wz-BeO with a cation-site Zn concentration of 33.3%, stress-free, one quasi-random Be32Zn16O48 cell by r²SCAN+rVV10 (remark: not checked against measurements) → piezoelectrically stiffened longitudinal sound velocity along the c axis 9.02 km s⁻¹
wz-GaN with a cation-site Sc concentration of 41.7%, (0001) film at +2% biaxial strain, one quasi-random Ga28Sc20N48 cell by r²SCAN+rVV10 (remark: not checked against measurements) → piezoelectrically stiffened longitudinal sound velocity along the c axis 6.62 km s⁻¹
wz-AlN with a cation-site Lu concentration of 16.7%, (0001) film at -3% biaxial strain, one quasi-random Al40Lu8N48 cell by r²SCAN+rVV10 (remark: not checked against measurements) → piezoelectrically stiffened longitudinal sound velocity along the c axis 8.68 km s⁻¹
wz-GaN with a cation-site Gd concentration of 16.7%, (0001) film at +3% biaxial strain, one quasi-random Ga40Gd8N48 cell by r²SCAN+rVV10 (remark: not checked against measurements) → piezoelectrically stiffened longitudinal sound velocity along the c axis 6.62 km s⁻¹
wurtzite GaN with Li on 12.5% of the cation sites and Ta on 12.5% of the cation sites, stress-free, one quasi-random Ga36Li6Ta6N48 cell by r²SCAN+rVV10 (remark: not checked against measurements) → piezoelectrically stiffened longitudinal sound velocity along the c axis 5.96 km s⁻¹
wurtzite-structure AlN containing 16.7 at.% zinc and 16.7 at.% titanium relative to total cations, stress-free, one quasi-random Al32Zn8Ti8N48 cell by r²SCAN → piezoelectrically stiffened longitudinal sound velocity along the c axis 9.10 km s⁻¹
wurtzite AlN with Sc on 25% of the cation sites, (0001) film at 0% biaxial strain, one quasi-random Al36Sc12N48 cell by r²SCAN (remark: not checked against measurements) → piezoelectrically stiffened longitudinal sound velocity along the c axis 9.38 km s⁻¹
wurtzite-structure AlN containing 12.5 at.% gallium and 12.5 at.% lanthanum relative to total cations, stress-free, one quasi-random Al36Ga6La6N48 cell by HSE → piezoelectrically stiffened longitudinal sound velocity along the c axis 8.70 km s⁻¹
wurtzite-structure GaN containing 25 at.% strontium and 25 at.% zirconium relative to total cations, stress-free, one quasi-random Ga24Sr12Zr12N48 cell by HSE (remark: not checked against measurements) → piezoelectrically stiffened longitudinal sound velocity along the c axis 5.67 km s⁻¹
wurtzite AlN with Zn on 4.17% of the cation sites and O on 4.17% of the anion sites, stress-free, one quasi-random Al46Zn2N46O2 cell by HSE → piezoelectrically stiffened longitudinal sound velocity along the c axis 10.87 km s⁻¹
wurtzite-structure AlN containing 16.7 at.% calcium and 16.7 at.% titanium relative to total cations, (0001) film at -3% biaxial strain, one quasi-random Al32Ca8Ti8N48 cell by r²SCAN+rVV10 (remark: not checked against measurements) → piezoelectrically stiffened longitudinal sound velocity along the c axis 9.54 km s⁻¹
wurtzite-structure GaN containing 16.7 at.% zinc and 8.33 at.% tantalum relative to total cations, stress-free, one quasi-random Ga36Zn8Ta4N48 cell by GGA-PBEsol (remark: not checked against measurements) → piezoelectrically stiffened longitudinal sound velocity along the c axis 7.10 km s⁻¹